According to ωB97M-V//ωB97X-D3(BJ), the gas-phase dissociative ionization e⁻ + ScCl2(OSiMe3) → ScCl(OSiMe3) + Cl⁺ + 2 e⁻ (remark: not checked against measurements) has a 0 K thermochemical limit for the reaction of 18.23 eV.
At the r²SCAN-D4//ωB97X-D3(BJ) level, the gas-phase ion-pair formation e⁻ + SnMe(NMe2)2 → SnMe(NMe2)⁻ + NMe2⁺ (rearranged) + e⁻ (remark: not checked against measurements) shows a 0 K thermochemical limit for the reaction of 6.47 eV.